IGZO in P2/m, W replacing In complexed with the Ga vacancy (WIn–VGa), Ga and Zn ordered in rows, charge +2, spin 1, on the In site with 6 O at a mean 2.19 Å, about C1 symmetry
functional: PBEsol on HSE06 geometries
net spin on all the Ga atoms: -0.01 electrons
net spin on all the In atoms: 0.00 electrons
net spin on all the O atoms: 1.86 electrons
net spin on all the W atoms: 0.00 electrons
net spin on all the Zn atoms: 0.16 electrons

reaction Hhfac* → hfac* + H* on Ir(111), Hhfac: hexafluoroacetylacetone (enol), hfac: hexafluoroacetylacetonate
functional: RPBE//rev-vdW-DF2
remark: not checked against measurements
reaction energy (each species adsorbed separately): 0.08 eV

amorphous In-Ga-Zn oxide (In:Ga:Zn = 4:1:1), Zn atom (bonded to 4 O; to 5 O without the defect; 3.42 Å from the defect) at interstitial H (charge -1; as a hydroxyl; nearest metals Zn at 2.5 Å, In at 2.8 Å, In at 2.8 Å, Ga at 3.0 Å and Ga at 3.1 Å)
functional: HSE06 on r2SCAN geometries
remark: such values missed their lab check; a learned potential made the glass; it may ionize in a larger cell; metals trap two of the electrons, and in HSE06 such forms are almost never as stable as charge +1
quadrupole coupling C_Q of ⁶⁷Zn: -28.6 MHz

A-type lanthanum(III) oxide, B at an interstitial site (B(i))
functional: r²SCAN
remark: the spin is unsure; a lower state may be missing
unpaired electrons (charge +3): 0.0
unpaired electrons (charge -1): 2
unpaired electrons (charge -3): 0.0
local moment on the B atom (charge -1, in its PAW sphere): 0.41 μB

(2×1)-reconstructed Si(100) carrying one H on every dimer atom, etch step (*Si)SiF3 + HCl(g) → *SiH + SiClF3(g) (HCl breaking the last Si-Si back bond; once the site has reacted with 2 HF), 1.18 nm² surface cell
functional: rev-vdW-DF2//r2SCAN+rVV10
remark: not checked against measurements
adsorption energy before reaction (negative if bound): -0.17 eV
reaction energy (from the separated reactants to the separated products, at the best site found): -0.86 eV

the bcc Mo(110) / D513 Pd2Al3(11-20) junction, listed from the bottom up, matched at 11:2 surface cells, strained by up to 0.6%, each crystal's close-packed rows turned from the last one's by 8°
functional: RPBE
remark: the same calculation in r2SCAN missed its lab check; an idealized interface
work of adhesion (between the lower Mo and the upper Pd2Al3): 2.73 J/m²

gas-phase reaction IrCl2 → IrCl + Cl
functional: ωB97M(2)//PBE0-D3(BJ)
remark: not checked against measurements; spin-orbit coupling is treated only roughly
bond dissociation enthalpy at 298 K: 396.0 kJ/mol

In at the coincidence interface of Cu(111) with bcc Ta(110), one solute atom per 0.78 nm², matched at 14:10 surface cells, rotated by 10.2°, Ta strained by 3.1% and -2.7%
functional: RPBE
remark: the same calculation in r2SCAN missed its lab check; an idealized interface, with no sites tried inside the Ta; the conductor would break within itself first
Rice-Wang change in the work of separation per solute atom (negative if embrittling) (solute on the Ta fracture surface): -0.46 eV

gallium(III) phosphide in P6_3mc, 1/3[2-1-10](0001) slip, slip between the widely spaced atomic planes (shuffle)
functional: r²SCAN
remark: not checked against measurements
unstable stacking fault energy (relaxed only along the normal): 1613 mJ/m²
fraction of the slip at the energy's maximum (relaxed only along the normal): 0.5
greatest restoring stress (relaxed only along the normal): 14.07 GPa

the gas-phase dissociative electron attachment e⁻ + MoFCl5 → MoFCl4 + Cl⁻
functional: B2GP-PLYP-D3(BJ)//ωB97X-D3(BJ)
remark: not checked against measurements
thermochemical threshold energy at 0 K: -1.88 eV

zb-AlN:Zn,Mo with Zn on 12.5% and Mo on 4.17% of cation sites, zero stress, one Al40Zn6Mo2N48 special quasirandom structure (SQS)
functional: LDA
remark: not checked against measurements
lattice constant a: 4.383 Å

bare Ge(001)-(2×1) surface, biaxial strain −3.0%, reaction SiH4(g) → SiH3* + H* (dissociative adsorption) at the two atoms of one dimer (bare Ge and bare Ge), 2.41 nm² surface cell
functional: r2SCAN+rVV10
Si-Ge distance at the transition state (a bond that the reaction forms): 2.71 Å
H-Ge distance at the transition state (a bond that the reaction forms): 1.67 Å
Si-H distance at the transition state (a bond that the reaction breaks): 1.79 Å
lower bound on the transition state's imaginary frequency: 307 cm-1

clean Co(0001) surface, reaction Hf(NMe2)4 → C8H23HfN4* + H* (by C-H scission; Hf(NMe2)4 = tetrakis(dimethylamido)hafnium) at a full inhibitor layer of butanethiol (bound by BuSH → C4H9S* + ½ H2; 6.1 per nm²), 1.47 nm² periodic slab, gas held at 10 Pa
functional: transition-state theory on r2SCAN+rVV10
remark: not checked against measurements; a surface atom is drawn up, over an unknown barrier; from a constrained structure, not a true saddle; the final products' energy is unknown; with estimated vibrations
log10 of the net rate per site in s⁻¹, ignoring competing reactions (150 °C): -59.0
log10 of the net rate per site in s⁻¹, ignoring competing reactions (250 °C): -48.7
log10 of the net rate per site in s⁻¹, ignoring competing reactions (350 °C): -41.8

TiCl4 adsorbed on bare Al(111), coverage 0.91 per nm², intact
functional: rev-vdW-DF2
shortest bond from adsorbate Ti to surface Al: 2.65 Å

wurtzite GaN co-doped with Ca (16.7% of cation sites) and Ti (16.7% of cation sites), zero stress, one Ga32Ca8Ti8N48 special quasirandom structure (SQS)
functional: r2SCAN+rVV10
volume per cation site: 24.72 Å³
c/a ratio: 1.589
mean internal parameter u: 0.3836

H at an interstitial site in amorphous In-Ga-Zn oxide (In:Ga:Zn = 10:1:1 at. ratio), number of atoms: 177, sample index: 6
functional: HSE
remark: a learned potential made the glass; not checked against measurements; the RPA puts such levels lower in energy
transition level below conduction band (+1/-1, between each charge's most stable site, counting only the hydride at -1): -1.15 eV
transition level below conduction band (+1/-1, between each charge's most stable site): -1.15 eV

OH-terminated α-cristobalite SiO2(101) bearing 4.9 single Si–OH groups per square nanometer, O atom (in C6H20HfN3O3Sn; bonded to H and Sn; accepting an H bond from O) of the adsorbed product of the step Sn-O-H* + Hf(NMe2)4 → Sn-O-Hf(NMe2)3* + HNMe2 (earlier: SnCl4 binds at O-H and loses Cl as HCl, then H2O replaces the grafted group's Cl with OH, releasing HCl (three times)), at a coverage of 0.61/nm²
functional: PBEsol ΔSCF on r2SCAN+rVV10 geometries
remark: not checked against measurements; the product may have lower forms
core-level O 1s binding-energy shift (relative to O bonded to 2 H in gaseous H2O): -2.24 eV

180° ferroelectric domain wall parallel to (100) in the polar orthorhombic (Pca2_1) phase of Hf0.5Zr0.5O2, with the tetragonal pattern kept and the polar layers in register, cations ordered in planes that alternate along c
functional: LDA on r2SCAN+rVV10 geometries
remark: not checked against measurements; the cell's two walls differ
wall energy: 243.2 mJ/m²
barrier for the whole wall to move one step (with oxygen staying in its cation tetrahedron): 106.3 mJ/m²

aqueous conversion of [Sn(C6H5N3)(OH)(H2O)2]⁺ (distorted seesaw, singlet, ligand bound by 1 ring N, protonated at ring N) to [Sn(C6H4N3)(H2O)3]⁺ (seesaw, singlet, ligand bound by 1 ring N), balanced by liquid water; ligand, in any protonation state: benzotriazole
functional: r2SCAN-D4/SMD//B3LYP-D4 with no outer waters
remark: not checked against measurements
standard Gibbs energy change at 25 °C: 2.1 kJ/mol

amorphous In-Ga-Zn oxide (In:Ga:Zn = 1:1:4), Zn atom (bonded to 5 O; 3.78 Å from the defect) at interstitial H (charge -1; as H on metal; nearest metals Zn at 1.7 Å, Zn at 1.8 Å, Zn at 2.2 Å, Zn at 2.7 Å and Zn at 2.9 Å)
functional: r²SCAN
remark: such values missed their lab check; a learned potential made the glass; usually not the lowest form at this charge
quadrupole coupling C_Q of ⁶⁷Zn: 27.0 MHz
field-gradient asymmetry η: 0.43

Σ5 (310)[001] symmetric tilt grain boundary in β-Sn
functional: r²SCAN
remark: not checked against measurements; r2SCAN puts another bulk phase lower; a lower structure may exist; may depend on the cell's size; the boundary is a wide layer
work of separation to the crystal's plain, relaxed faces: 0.73 J/m²

[Ti(C5H7O2)(OH)3(H2O)] in aqueous solution, distorted octahedral, singlet, ligand bound by 2 carbonyl O; ligand, in any protonation state: acetylacetonate
functional: B3LYP-D4/C-PCM with no outer waters
O-H bond length of the most positive H: 0.971 Å
zero-point energy: 455.0 kJ/mol
coordination number of Ti: 6

180° ferroelectric domain wall parallel to (010) in the polar orthorhombic (Pca2_1) phase of ZrO2, with the tetragonal pattern reversed and the polar layers shifted by half a cell, strained across the polar axis by 0% along a and +3% along b
functional: HSE06 on r2SCAN+rVV10 geometries
remark: not checked against measurements; the cell's two walls differ
wall energy: 265.1 mJ/m²
barrier for the whole wall to move one step (with oxygen staying in its cation tetrahedron): 209.9 mJ/m²

•N=Si2 center near the interface of Si3N4 on Si(111), depth 0.8 Å from interface 1 into amorphous Si3N4, EF at VBM(Si), relative to gas-phase H2 molecules
functional: HISS
remark: one site in one model; not checked against measurements
formation energy from the H-passivated site (charge 0): 2.38 eV
formation energy from the H-passivated site (charge -1): 2.67 eV

zinc blende AlN with Sc on 58.3% of the cation sites, stress-free, one quasi-random Sc28Al20N48 cell
functional: r2SCAN+rVV10
effective coordination number of Al: 4.0
mean bond length of Al: 1.925 Å
effective coordination number of Sc: 4.0
mean bond length of Sc: 2.085 Å
effective coordination number of N: 3.8
mean bond length of N: 2.001 Å

C5H5 adsorbate layer on the molybdenum (111) surface, surface cell area 1.55 nm²
functional: optB88-vdW//rev-vdW-DF2
remark: not checked against measurements
mean formation energy per adsorbate (5.2 per nm², against CH4(g) and H2(g)): 4.89 eV

the gas-phase reaction PdCp(allyl) + HF → PdCpF + propene
functional: ωB97M-V//PBE0-D3(BJ)
remark: not checked against measurements; the saddle lies below the separated products; the products need a change of spin; the barrier from the reactants' complex may be much higher
activation enthalpy at 298 K (one step, from separated reactants): 82.9 kJ/mol
Gibbs energy of activation at 298 K and 1 bar (one step, from separated reactants): 123 kJ/mol
Gibbs energy of activation at 500 K and 1 bar (one step, from separated reactants): 152 kJ/mol
Gibbs energy of activation at 700 K and 1 bar (one step, from separated reactants): 180 kJ/mol

reaction Si(CH3)3(N(C(CH3)(NCH3))(CH3))* → Si(CH3)2(N(C(CH3)(NCH3))(CH3))* + CH3* on Ru(0001)
functional: rev-vdW-DF2
remark: not checked against measurements
reaction energy (each species adsorbed separately): -1.25 eV

the gas-phase dissociative electron attachment e⁻ + MoHF2 → MoHF⁻ + F
functional: B2GP-PLYP-D3(BJ)//ωB97X-D3(BJ)
remark: not checked against measurements
thermochemical threshold energy at 0 K: 4.14 eV

Ca substituting for Al at the (10-14) twin boundary in corundum Al2O3, substituting on the most open Al site, charge -1, one solute atom per 0.67 nm²
functional: r²SCAN
remark: not checked against measurements; no finite-size charge correction; the two grains differ in potential
segregation energy from a substitutional site in bulk Al2O3 (negative if bound): -1.99 eV

Os_Mo defect in a free-standing 2H-MoTe2 monolayer
functional: rev-vdW-DF2
remark: a lower bound, as the guest's own compounds aren't counted; not checked against measurements
formation energy when neutral (Mo-rich, with Os from hcp Os): 1.87 eV
formation energy when neutral (Te-rich, with Os from hcp Os): 1.34 eV

the aqueous cleavage of the Ge-Si bond of Ge(OH)2F-SiH3 (a cluster model of SiGe) by water, 3 further explicit waters, in pure water, associative path
functional: PBE0-D3(BJ)/SMD//B3LYP-D4
remark: this method missed its lab check; in ωB97M-V/SMD it lies below a neighboring minimum, so is no barrier from that side
Gibbs energy of the second transition state relative to the separated reactants (Ge-Si breaks, 25 °C): 168.1 kJ/mol